Computed values

Compound, Case, Functional, Remark, Result
clean Ge(001) 2×1, "reaction AsH3(g) → AsH2* + H* (dissociative adsorption) at the two atoms of one dimer (bare Ge and bare Ge), 2.56 nm² cell", HSE06-D3(BJ)//r²SCAN+rVV10, not checked against measurements, adsorption energy before reaction (negative if bound) -0.97 eV; E_rxn (product vs. separated reactants) -1.83 eV
amorphous ternary oxide containing indium and gallium in a mole ratio of 1 to 1, "O atom (bonded to 1 In and 2 Ga; 2.85 Å from the defect) at interstitial H (charge -1; as H on metal; nearest metals In at 1.8 Å, Ga at 2.7 Å, In at 2.8 Å, Ga at 2.9 Å and Ga at 3.1 Å)", r²SCAN, "not checked against measurements; a learned potential made the glass; usually not the lowest form at this charge; without the cell's charged background, about 0.2 eV higher per unit of positive charge; with the core hole its sign may differ", initial-state oxygen 1s core-electron binding energy minus its mean value in the film without defects -0.06 eV; change in the atom's initial-state O 1s binding energy on introducing the defect -0.01 eV
CH3C(C)C(ads) → CH2C(C)C(ads) + H(ads) on the Ru(10-15) surface, -, rev-vdW-DF2, -, "C-H bond length in the transition state (breaking bond) 1.48 Å; imaginary frequency of the transition state (magnitude, rigid slab) 771 cm⁻¹; net atomic Bader charges summed over the adsorbate in the transition state -1.10 e; zero-point vibrational energy correction to the forward reaction barrier -0.16 eV"
gas-phase abstraction Si(CH3)3(N(CH3)2) + CH3 → Si(CH2)(CH3)2(N(CH3)2) + CH4, -, transition-state theory with Eckart tunneling on ωB97M-V//ωB97X-D3(BJ), -, "log10 per-collision reaction probability (HPL, 100 °C) -10.1; log10 per-collision reaction probability (HPL, 200 °C) -9.0; log10 per-collision reaction probability (HPL, 300 °C) -8.2; log10 per-collision reaction probability (HPL, 400 °C) -7.6"
a shorted capacitor of polar (Pca21) Hf0.5Zr0.5O2 (111) between Ru(0001) electrodes, "6 cation planes thick, ordered alloy, at +1% biaxial strain, hcp Ru strained to fit the film, abrupt single-domain model, polarization counted from cubic fluorite, planes counted from the interface that the polarization points away from", r²SCAN+rVV10, not checked against measurements, out-of-plane polar cation–anion displacement δ_z in cation plane 1 0.15 Å; out-of-plane polar cation–anion displacement δ_z in cation plane 2 0.18 Å; out-of-plane polar cation–anion displacement δ_z in cation plane 3 0.17 Å; out-of-plane polar cation–anion displacement δ_z in cation plane 4 0.17 Å; out-of-plane polar cation–anion displacement δ_z in cation plane 5 0.17 Å; out-of-plane polar cation–anion displacement δ_z in cation plane 6 0.22 Å
Hacac on Ir(211), Hacac: acetylacetone (enol), rev-vdW-DF2, this method missed its lab check, "adsorption energy, with more negative values meaning stronger binding -2.29 eV; ΔE_f (vs. CH4(g), H2O(g), H2(g)) 3.01 eV"
gaseous hafnium tetrafluoride (HfF4), "Hf atom (bonded to 4 F), isolated molecule", r²SCAN+rVV10, -, Hf–F bond length 1.89 Å
antipolar Pbca phase of Hf0.5Zr0.5O2 with 37.5% Sn substitution on the cation sublattice, "stress-free, one quasi-random Sn12Hf10Zr10O64 cell", PBEsol, not checked against measurements; the monoclinic phase is strongly distorted, total energy difference with respect to the monoclinic polymorph 50.0 meV per formula unit
polar o-ZrO2 with 6.25% of the cations replaced by Sc and 1.56% of the O sites left vacant as compensation, "(111) film at 0% biaxial strain, one quasi-random Zr30Sc2O63 cell", PBEsol, not checked against measurements, unit-cell dimension a 5.243 Å; unit-cell parameter b 5.045 Å; lattice parameter c 5.089 Å
Σ37 (610)[001] symmetric tilt grain boundary in bcc Mo, -, PBEsol, not checked against measurements, W_sep (work of separation) 5.24 J m⁻²
H2 molecule at an interstitial site in amorphous InGaZnO with an In:Ga:Zn ratio of 2:1:3, mean over sites beside voids, HSE06 (relaxed in HSE06) + transition-state theory with r²SCAN prefactors, a learned potential made the glass; not checked against measurements, "log10 of the per-second rate of H2 relocation over the lowest barrier, 0 charge state, 100 °C -1.7; log10 of the per-second rate of H2 relocation over the lowest barrier, 0 charge state, 250 °C 2.3; log10 of the per-second rate of H2 relocation over the lowest barrier, 0 charge state, 400 °C 4.6"
formation of SiH3SiH2* and HF* from Si2H6* and F* on the Si-terminated (021) surface of C49-TiSi2 (lattice constants a < c < b), -, rev-vdW-DF2, not checked against measurements, energy of reaction with all species adsorbed separately 0.28 eV
alpha-quartz silicon(IV) oxide, "nearest-neighbor C_Si–Li_i pair, charge -1, atom: Li with 3 O at 1.74 to 2.32 Å, part of the defect", PBEsol ΔSCF on r²SCAN geometries, "such values missed their lab check, which had only other elements", Li 1s XPS chemical shift vs. interstitial Li (q = +1) -4.13 eV
fragmentation of adsorbed SiH3SiH2SiH2 into SiH3SiH2 and SiH2 adspecies on Si-terminated t-WSi2(112), -, RPBE//rev-vdW-DF2, not checked against measurements, energy of reaction with all species adsorbed separately -0.47 eV
amorphous ternary oxide containing indium and gallium in a mole ratio of 1 to 5, "O atom (bonded to 3 Ga; 3.37 Å from the defect) at an O vacancy (charge +2; the missing O was bonded to 3 Ga; nearest metals Ga at 2.0 Å, Ga at 2.1 Å, Ga at 2.5 Å, In at 3.0 Å and Ga at 3.3 Å)", LAK on r²SCAN geometries, such values missed their lab check; a learned potential made the glass, ¹⁷O quadrupole coupling C_Q (eQV_zz/h) 4.42 MHz
diamond cubic elemental silicon, "Te_Si center, in its lowest form at each charge", r²SCAN, -, "relaxation volume in charge state 0 10.9 Å^3; biaxial strain coefficient of the formation energy, (001) plane, tensile strain positive, charge state q = 0 -84 meV/%; strain derivative of the defect formation energy under uniaxial tension along [110], charge state 0 -39 meV/%"
bare AlN(10-10), "surface Al atom (bonded to 3 N, and to C of the adsorbate; 0.1 Å above the adsorbate-free surface's top heavy atom) beside reacted AlMe3 (split into C2H6Al (on Al and N) and CH3 (on Al)), coverage 1.08 per nm²", r²SCAN on r²SCAN+rVV10 geometries, other products may be lower, ground-state QTAIM charge of Al 2.37 e; Bader charge of Al with the core hole (hole charge included) 2.55 e
organosilicate glass (SiCOH) with CH2 as a quarter of its bridges (modelled as Si32C16O48H32), "reaction Si-C + H2O → Si-OH + H-C of one molecule with one Si-C bond, at one 1.87 Å bond picked for a low product, with the attacked Si bonded to 2 O and 2 C, and the leaving C to 2 H and 2 Si at angles of 107°, 111° and 116° to the bond", r²SCAN+rVV10, "barely checked against measurements; the glass is a bond-switching model; probably about 0.2 eV too low, to judge by coupled cluster on molecules", transition-state energy relative to the gas-phase molecule and pristine glass 1.70 eV; transition-state energy above the molecule's lowest state beside the bond 2.22 eV
gaseous ZrH3⁻, "triplet, anion of: zirconium trihydride", ωB97M-V//ωB97X-D3(BJ), "the singlet is spin-contaminated, so the true gap may differ much; a ground state's spin is unsure", ΔE_elec(singlet − triplet) 0.09 eV
amorphous ternary oxide containing gallium and zinc in a mole ratio of 2 to 1, "O atom (neighbours Ga at 1.82 Å (which has 4 O), Ga at 1.86 Å (3 O), Zn at 2.00 Å (4 O); 2.72 Å from the defect) at an O vacancy (charge +1; the missing O was bonded to 2 Ga and 1 Zn; nearest metals Ga at 1.9 Å, Zn at 2.3 Å, Ga at 2.4 Å, Ga at 2.9 Å and Ga at 3.3 Å)", r²SCAN, not checked against measurements; a learned potential made the glass; this form is never the stable one in HSE06, ¹⁷O Fermi contact term -75.0 MHz; smallest-magnitude principal value of the ¹⁷O hyperfine tensor -62.0 MHz; oxygen-17 principal hyperfine parameter A of intermediate magnitude -62.0 MHz; largest-magnitude principal value of the ¹⁷O hyperfine tensor -101 MHz
amorphous ternary oxide containing indium and gallium in a mole ratio of 3 to 1, "O atom (bonded to 3 In and 1 Ga; 2.91 Å from the defect) at an O vacancy holding two H (charge +2; as one H on metal and a hydroxyl; the missing O was bonded to 3 In; nearest metals In at 1.8 Å, In at 2.2 Å, In at 2.3 Å, In at 3.7 Å and In at 3.7 Å)", r²SCAN, "not checked against measurements; a learned potential made the glass; without the cell's charged background, about 0.2 eV higher per unit of positive charge; with the core hole its sign may differ", initial-state oxygen 1s core-electron binding energy minus its mean value in the film without defects 0.36 eV; change in the atom's initial-state O 1s binding energy on introducing the defect 0.28 eV
F⁻ + WHF4⁺ ion-pair channel of gas-phase WHF5 under electron impact, -, B2GP-PLYP-D3(BJ)//ωB97X-D3(BJ), not checked against measurements, thermochemical reaction threshold ΔE(0 K) 9.87 eV
"amorphous multicomponent oxide with In, Ga and Zn cations in a mole ratio of 1:3:2", "O atom (bonded to 2 Ga and 1 Zn at 1.84 to 1.96 Å), defect-free, quenched sample 1", HSE06 on r²SCAN geometries, "such values missed their lab check; a learned potential made the glass; the sign means little, as η is near 1", ¹⁷O quadrupole coupling C_Q (eQV_zz/h) -2.62 MHz
pristine cobalt (0001) substrate, "reacted EtSH (split into C2H5S (on Co) and H (on Co)), coverage 1.19 per nm²", r²SCAN on r²SCAN+rVV10 geometries, other products may be lower, WF after adsorption 4.01 eV
Si dangling bond back-bonded to three Si atoms near the interface of a Si(001)/SiO2/HfO2 stack, "0.4 Å into the Si from interface 1, the upper (001) face of Si against SiO2, total charge 0, reaction: Si-H → bare Si + H in a nearby bond", r²SCAN + harmonic transition-state theory, one path at one site in one model; the products have a lower arrangement; only H's modes are counted; no tunnelling; the same calculation in HSE06 missed its lab check, k_H/k_D for the reverse reaction at 125 °C 1.9; k_H/k_D for the reverse reaction at 400 °C 1.6
the reaction CH3CHNCH3* → CH3CNCH3* + H* on Al/Rh-terminated RhAl(110), -, rev-vdW-DF2, not checked against measurements, energy of reaction with all species adsorbed separately -0.47 eV
dissociative electron attachment to gas-phase RhCl3 yielding RhCl2⁻ + Cl, -, CCSD(T)//ωB97X-D3(BJ), not checked against measurements; a ground state's spin is unsure, thermochemical reaction threshold ΔE(0 K) -1.32 eV
"slab model of the tetragonal Hf0.5Zr0.5O2 (112) surface (P42/nmc, free-standing, 8 cation layers)", "indexed on a 3.6 × 3.6 × 5.2 Å cell, Hf and Zr in alternate planes, with 3 × (O replaced by NH) on each face per 37 Å² cell", r²SCAN on r²SCAN+rVV10 geometries, "not checked against measurements; rough, as the bare film leaves this phase", "reaction energy ΔE per replacement of O with NH on the pristine film, consuming NH3 and releasing H2O (negative if favourable) 1.034 eV"
association complex formed by Al(CH3)2Cl and AlI3 in the gas phase before they exchange ligands to yield Al(CH3)ClI and Al(CH3)I2, singlet, ωB97X-D3(BJ), -, distance between the Al and C atoms whose bond is broken in the reaction 1.94 Å; aluminum-carbon bond order from Mayer analysis for the bond that the reaction breaks 1.16; distance between the Al and I atoms whose bond is broken in the reaction 2.58 Å; aluminum-iodine bond order from Mayer analysis for the bond that the reaction breaks 0.79; r_Al–I (bond formed during the reaction) 2.67 Å; Mayer bond order of the new Al–I bond made by the reaction 0.58
gas-phase abstraction reaction of H atoms with WF6 to give WF5 and HF, -, transition-state theory with Eckart tunneling on r²SCAN-D4//ωB97X-D3(BJ), not checked against measurements; strong spin-orbit coupling is left out, decadic logarithm of the reaction rate constant in cm³ per molecule per second at 100 °C in the high-pressure limit -14.0; decadic logarithm of the reaction rate constant in cm³ per molecule per second at 200 °C in the high-pressure limit -13.3; decadic logarithm of the reaction rate constant in cm³ per molecule per second at 300 °C in the high-pressure limit -12.7; decadic logarithm of the reaction rate constant in cm³ per molecule per second at 400 °C in the high-pressure limit -12.2
"amorphous multicomponent oxide with In, Ga and Zn cations in a mole ratio of 5:1:6", "H atom (neighbours In at 1.80 Å (which has 4 O), In at 2.22 Å (5 O); nearest O at 2.63 and 2.67 Å) at an O vacancy holding one H (charge 0; as H on metal; the missing O was bonded to 3 In and 1 Ga; nearest metals In at 2.2 Å, Ga at 2.5 Å, In at 2.7 Å, In at 2.9 Å and Zn at 3.4 Å)", r²SCAN, not checked against measurements; a learned potential made the glass; it may ionize in a larger cell; this form is never the stable one in HSE06, isotropic hyperfine constant A_iso of ¹H 11 MHz; ¹H A-tensor principal value (smallest by absolute value) 10.4 MHz; principal ¹H hyperfine coupling constant of intermediate magnitude 10.5 MHz; largest-magnitude principal value of the ¹H hyperfine tensor 12.0 MHz
AlHCl + H⁺ + 2e⁻ channel in the electron ionization of gas-phase AlH2Cl, -, B2GP-PLYP-D3(BJ)//ωB97X-D3(BJ), not checked against measurements, thermochemical reaction threshold ΔE(0 K) 17.05 eV